Relaxed structures from a DFT study of CHCCHCC adsorbed on Al/Co-terminated CoAl(110) precovered with 5.5 AlCl per nm²

They can include metastable forms and reference structures, such as a clean host or a free molecule. Learned potentials proposed many of the starting structures, and made any amorphous part.

A slab (Al37C5Cl5Co32H2), relaxed in rev-vdW-DF2 with the first 32 atoms held:
81
Lattice="9.8332 0 0 -3.2777 9.2708 0 0 0 22.5" pbc="T T F"
Al 0 0 6
Co 2.458 0 6
Al 4.917 0 6
Co 7.375 0 6
Co -0.819 2.318 6
Al 1.639 2.318 6
Co 4.097 2.318 6
Al 6.555 2.318 6
Al -1.639 4.635 6
Co 0.819 4.635 6
Al 3.278 4.635 6
Co 5.736 4.635 6
Co -2.458 6.953 6
Al 0 6.953 6
Co 2.458 6.953 6
Al 4.917 6.953 6
Co 0.819 1.159 8.007
Al 3.278 1.159 8.007
Co 5.736 1.159 8.007
Al 8.194 1.159 8.007
Al 0 3.477 8.007
Co 2.458 3.477 8.007
Al 4.917 3.477 8.007
Co 7.375 3.477 8.007
Co -0.819 5.794 8.007
Al 1.639 5.794 8.007
Co 4.097 5.794 8.007
Al 6.555 5.794 8.007
Al -1.639 8.112 8.007
Co 0.819 8.112 8.007
Al 3.278 8.112 8.007
Co 5.736 8.112 8.007
Al 8.197 4.611 9.946
Al 4.914 -0.001 10.044
Al 1.645 2.327 9.991
Co 4.107 2.317 10.031
Al 6.564 2.309 10.039
Co 8.996 2.317 10.025
Co 0.842 4.633 9.998
Al 3.285 4.644 10.033
Co 5.723 4.63 10.016
Co -2.448 6.955 10.012
Al 0.013 6.971 9.99
Co 2.469 6.964 10.04
Al 4.909 6.955 10.002
Co -0.812 9.264 10.011
Al 6.536 9.259 10.01
Co 7.36 0.004 10.059
Co 0.822 1.19 11.93
Co -0.805 5.71 11.907
Al 6.577 5.777 11.913
Al 3.271 1.145 11.992
Al 0.023 3.467 12.028
Al 4.916 3.474 11.987
Al 1.658 5.773 11.97
Co 5.681 8.029 12.04
Al -1.685 8.18 12.044
Al 8.254 1.129 12.111
Co 2.457 3.457 12.109
Co 7.429 3.564 12.139
Al 3.232 8.138 12.055
Co 5.749 1.189 12.175
Co 0.752 8.04 12.167
Co 4.173 5.841 12.267
C 8.017 4.905 13.301
C 5.684 6.673 13.579
C 4.475 7.365 13.567
Al 1.495 2.062 13.89
Al 3.188 4.522 14.034
Al -0.065 6.604 14.007
Al 1.545 9.261 13.98
Al 6.531 2.492 14.06
C -1.949 5.804 14.372
H 4.031 7.774 14.491
C 6.722 6.553 14.591
Cl 4.812 3.77 15.426
Cl 1.602 5.546 15.426
H 6.674 7.267 15.423
Cl 7.759 1.994 15.729
Cl 1.639 1.839 15.984
Cl 1.494 9.096 16.096

A slab (Al37C5Cl5Co32H2), relaxed in rev-vdW-DF2 with the first 32 atoms held:
81
Lattice="9.8332 0 0 -3.2777 9.2708 0 0 0 22.5" pbc="T T F"
Al 0 0 6
Co 2.458 0 6
Al 4.917 0 6
Co 7.375 0 6
Co -0.819 2.318 6
Al 1.639 2.318 6
Co 4.097 2.318 6
Al 6.555 2.318 6
Al -1.639 4.635 6
Co 0.819 4.635 6
Al 3.278 4.635 6
Co 5.736 4.635 6
Co -2.458 6.953 6
Al 0 6.953 6
Co 2.458 6.953 6
Al 4.917 6.953 6
Co 0.819 1.159 8.007
Al 3.278 1.159 8.007
Co 5.736 1.159 8.007
Al 8.194 1.159 8.007
Al 0 3.477 8.007
Co 2.458 3.477 8.007
Al 4.917 3.477 8.007
Co 7.375 3.477 8.007
Co -0.819 5.794 8.007
Al 1.639 5.794 8.007
Co 4.097 5.794 8.007
Al 6.555 5.794 8.007
Al -1.639 8.112 8.007
Co 0.819 8.112 8.007
Al 3.278 8.112 8.007
Co 5.736 8.112 8.007
Al 4.901 0.011 10.033
Co -0.822 2.324 9.995
Al 1.642 2.316 9.992
Co 4.114 2.314 10.026
Al 6.556 2.319 10.008
Al -1.626 4.626 9.964
Co 0.813 4.636 9.995
Co 5.741 4.65 10.036
Al 3.296 4.653 10.008
Co 7.363 6.943 10.035
Al -0.002 6.952 10.008
Co 2.468 6.977 10.033
Al 4.913 6.955 10.037
Al 6.545 9.247 10.008
Co -0.81 9.256 10.026
Co 4.078 9.254 10.033
Co 0.806 1.126 11.945
Al 8.234 1.144 11.929
Co 2.485 3.501 11.945
Al 1.666 5.763 11.93
Al 4.914 3.48 12.014
Co 7.485 3.498 12.034
Co -0.803 5.684 12.034
Al 6.573 5.782 12.002
Al -1.643 8.113 12.012
Al 3.237 8.14 12.042
Al 3.197 1.216 12.071
Co 5.737 1.187 12.13
Al 0.108 3.4 12.128
Co 0.793 8.103 12.129
Co 4.124 5.815 12.253
Co 5.725 8.079 12.254
C 7.926 4.825 13.364
C 4.342 7.359 13.604
C 5.478 6.555 13.653
Al 6.798 2.313 13.89
Al 0.082 6.731 13.89
Al 4.847 0.05 13.97
Al 0.178 0.383 13.989
Al 2.974 4.342 13.989
C 7.301 5.266 14.444
H 3.856 7.701 14.535
C 6.225 6.026 14.779
Cl 8.269 1.591 15.439
Cl 1.253 5.59 15.44
Cl 4.082 3.601 15.689
Cl -2.022 8.85 15.682
H 5.919 6.244 15.806
Cl 1.735 9.208 16.09

A slab (Al37Cl5Co32), relaxed in rev-vdW-DF2 with the first 32 atoms held:
74
Lattice="9.8332 0 0 -3.2777 9.2708 0 0 0 22.5" pbc="T T F"
Al 0 0 6
Co 2.458 0 6
Al 4.917 0 6
Co 7.375 0 6
Co -0.819 2.318 6
Al 1.639 2.318 6
Co 4.097 2.318 6
Al 6.555 2.318 6
Al -1.639 4.635 6
Co 0.819 4.635 6
Al 3.278 4.635 6
Co 5.736 4.635 6
Co -2.458 6.953 6
Al 0 6.953 6
Co 2.458 6.953 6
Al 4.917 6.953 6
Co 0.819 1.159 8.007
Al 3.278 1.159 8.007
Co 5.736 1.159 8.007
Al 8.194 1.159 8.007
Al 0 3.477 8.007
Co 2.458 3.477 8.007
Al 4.917 3.477 8.007
Co 7.375 3.477 8.007
Co -0.819 5.794 8.007
Al 1.639 5.794 8.007
Co 4.097 5.794 8.007
Al 6.555 5.794 8.007
Al -1.639 8.112 8.007
Co 0.819 8.112 8.007
Al 3.278 8.112 8.007
Co 5.736 8.112 8.007
Co 2.483 0.01 9.999
Co -0.814 2.338 9.986
Al 1.634 2.33 10.028
Co 4.106 2.303 10.021
Al 6.555 2.318 10.017
Co 0.809 4.633 10.001
Al 3.277 4.637 10.016
Co 5.746 4.634 10.015
Al 8.193 4.636 10.028
Al 4.923 6.938 10.029
Co 7.368 6.937 9.984
Al 0.002 6.957 10.011
Co 2.453 6.972 10.018
Al -3.272 9.266 9.99
Co 4.072 9.257 9.993
Al 1.637 9.269 10.05
Al 8.233 1.131 11.902
Al -1.646 8.112 11.946
Co 0.795 1.137 11.974
Co 2.466 3.515 11.998
Al 4.931 3.471 12.03
Co 7.388 3.456 12.024
Co -0.818 5.817 11.98
Al 1.624 5.798 12.009
Co 4.089 5.752 12.002
Co 5.77 8.121 11.971
Co 5.753 1.138 12.115
Al 3.195 1.216 12.1
Co 0.813 8.127 12.129
Al 3.361 8.051 12.12
Al 0.011 3.476 12.218
Al 6.558 5.805 12.217
Al 6.878 2.258 13.907
Al 3.248 4.63 13.925
Al -3.267 9.251 13.894
Al 4.886 0.015 13.97
Al -0.214 6.845 13.973
Cl 8.416 1.155 15.411
Cl -1.868 8.098 15.375
Cl 0.981 5.872 15.531
Cl 4.158 4.095 15.782
Cl 4.91 0.297 16.072
